{"formula": "V2AlF9", "sg": "P-3m1", "xc": "HISS", "remark": "doubtful", "calculated widest DOS gap near the Fermi level EF [eV]": 4.521}